{"compound": "indium monotelluride", "space_group": "R3m", "system": "2D slab, 3-layer", "method": "DFT (r2SCAN)", "remark": "doubtful", "electron affinity χ [eV]": 4.02}
{"compound": "Ti5ZrN6", "space_group": "P-3m1", "system": "B(N) (site 3 of 3), dopant: B, 16.7%", "method": "DFT-PBE", "density of states within about 0.4 eV of the Fermi energy [states/eV per atom]": 0.438}
{"compound": "magnesium diselenite", "space_group": "Pbcn", "system": "neutral V(O) (site 2 of 3), 32-atom cell, chemical potentials of the pure elements", "method": "DFT (r2SCAN)", "formation energy [eV]": 2.65}
{"compound": "InGaAl2N4", "space_group": "P-42m", "system": "neutral In-on-Al antisite, 32-atom cell, from the pure elements", "method": "DFT-PBEsol", "formation energy [eV]": 3.14}
{"compound": "gallium(III) arsenide", "method": "PW91", "remark": "doubtful: the k-mesh, or the interpolation on it, may be too coarse", "speed of sound (longitudinal, polycrystalline) [km/s]": 4.739, "polycrystalline shear wave velocity [km/s]": 2.787, "θD from the mean sound velocity [K]": 319.3, "experiment": "longitudinal speed of sound 5.24 km/s, transverse speed of sound 3.35 km/s (300 K), Debye temperature 344 K (0 K)"}
{"compound": "Al5In3Ga4Te2Se10", "system": "2D slab", "method": "DFT-PBE", "remark": "doubtful: it includes the strain energy of another functional's geometry", "enthalpy of formation [eV per atom]": -0.57}
{"compound": "Rb2AgBiBr6", "space_group": "P4/mmm", "method": "PET-OMAD-S (machine-learned potential)", "elastic stiffness c44 [GPa]": 1.23, "highest Γ-point phonon frequency of the simulation cell [cm^-1]": 148.7}
{"compound": "molybdic oxide-II", "system": "neutral V(Mo), periodic cell with 32 atoms", "method": "rVV10", "calculated widest gap in the density of states around EF [eV]": 1.370, "calculated gap between the highest occupied and lowest unoccupied levels [eV]": 0.493, "experiment": "undoped MoO3 (Pnma): optical gap 3.05 eV (direct edge, optical spectra)"}
{"compound": "metallic rhodium", "system": "neutral N(i), 27-atom cell, chemical potentials of the pure elements", "method": "DFT-PBEsol", "formation energy [eV]": 1.55}
{"compound": "NbWSi4", "space_group": "C2/m", "system": "neutral W(Nb), periodic cell with 36 atoms", "method": "DFT-PBE", "average outward displacement of the defect's nearest neighbors [Å]": -0.014, "maximum host-atom displacement [Å]": 0.018}
{"compound": "CdGePAs(11-20)", "space_group": "R3m", "system": "slab thickness = 8.1 Å", "method": "DFT (r2SCAN)", "electron affinity χ [eV]": 4.65}
{"compound": "PdSeS", "space_group": "P21/c", "method": "PET-MAD-S 1.6 (machine-learned potential)", "remark": "doubtful: it relaxed to a cell whose proportions differ from the given one's by over 8%", "average volume per atom [Å³ per atom]": 21.8}
{"compound": "YMn6SnSi3Ge2", "space_group": "P-6m2", "method": "PW91", "net magnetization [μB/atom]": 0.87}
{"compound": "YNi2Si2(100)", "space_group": "I4/mmm", "system": "slab thickness = 5.9 Å", "method": "PET-OMat-S (machine-learned potential)", "surface energy σ [J/m²]": 1.67}
{"compound": "Hf2V2GeSi", "space_group": "P4mm", "system": "neutral Ge(Si), 24-atom cell, chemical potentials of the pure elements", "method": "PET-MAD-S 1.6 (machine-learned potential)", "formation energy [eV]": 0.32}
{"compound": "Sc2AlN3", "space_group": "P-3m1", "system": "O substituting for N (next to 3 Al and 3 Sc), 1 in 12", "method": "r2SCAN+rVV10", "calculated widest gap in the density of states around EF [eV]": 0.862, "calculated gap between the highest occupied and lowest unoccupied levels [eV]": 0.000}
{"compound": "GaAl4As4P", "space_group": "I-4", "method": "GFN1-xTB (tight binding)", "polycrystalline shear wave velocity [km/s]": 2.831, "θD from the mean sound velocity [K]": 336.1}
{"compound": "rock-salt strontia(110)", "space_group": "Fm-3m", "system": "slab thickness = 9.0 Å", "method": "DFT-PBE", "remark": "doubtful: it includes the strain energy of another functional's geometry", "surface energy σ [J/m²]": 1.18}
{"compound": "NbIn3N4", "space_group": "Pm-3m", "method": "DFT-PBE", "remark": "doubtful: it includes the strain energy of another functional's geometry", "enthalpy of formation [eV per atom]": 0.23}
{"compound": "Ge2STe", "space_group": "R3m", "system": "(11-20) surface, 10.0 Å film", "method": "GLLB-SC", "calculated direct band gap [eV]": 1.049}
{"compound": "Heusler ScCu2In", "method": "DFT-PBEsol", "density of states within about 0.2 eV of the Fermi energy [states/eV per atom]": 0.360, "⟨vF⟩ [10⁵ m/s]": 6.025}
{"compound": "Al6P3Sb2As(100)", "space_group": "C2", "system": "slab thickness = 18.4 Å", "method": "DFT-PBE", "electron affinity χ [eV]": 4.40}
{"compound": "hexagonal germanium oxide", "method": "DFT-PBE", "enthalpy of formation [eV per atom]": -1.61, "experiment": "formation enthalpy -132.58 kcal/mol (hexagonal, 298 K, fluorine bomb calorimetry)"}
{"compound": "scandium aluminate", "space_group": "R-3c", "method": "AM05", "electron effective mass [m_e]": 2.00}
{"compound": "PtZn2", "space_group": "Fm-3m", "system": "Au(Pt), 1 out of 8", "method": "DFT-PBEsol", "density of states within about 0.4 eV of the Fermi energy [states/eV per atom]": 0.327}
{"compound": "Pb2AlNbO6", "space_group": "P4/mmm", "method": "SevenNet-l3i5 (machine-learned potential)", "average volume per atom [Å³ per atom]": 12.7}
{"compound": "In4GaAlN6", "space_group": "P3m1", "method": "PET-OMat-S (machine-learned potential)", "bulk modulus K [GPa]": 133}
{"compound": "NbWS2Se2", "space_group": "P-6m2", "system": "I(Se), 1 out of 8", "method": "vdW-DF", "remark": "doubtful", "density of states within about 0.4 eV of the Fermi energy [states/eV per atom]": 0.313}
{"compound": "Pd3Bi2S2", "space_group": "R-3m", "system": "neutral Bi(Pd), periodic cell with 28 atoms", "method": "DFT-PBEsol", "density of states within about 0.4 eV of the Fermi energy [states/eV per atom]": 0.450}
{"compound": "tetragonal scheelite bismuth orthovanadate(001)", "space_group": "I41/a", "system": "slab thickness = 5.9 Å", "method": "DFT-PBE", "IP [eV]": 7.31}
{"compound": "Mo2SeS2Te", "system": "2D slab", "method": "DFT-PBE", "remark": "doubtful", "IP [eV]": 5.10}
{"compound": "cobalt arsenic sulfide", "space_group": "P213", "method": "DFT-PBEsol", "ρ [g cm⁻³]": 6.631, "mean nearest-neighbour (NN) spacing [Å]": 2.266, "unit cell dimension a [Å]": 5.498, "mean bond length at the As site for 4-fold coordination [Å]": 2.325, "experiment": "density 6330 kg/m³ (cobaltite), a = 5.6 Å (cobaltite, NiSbS type, 298 K, X-ray diffraction)"}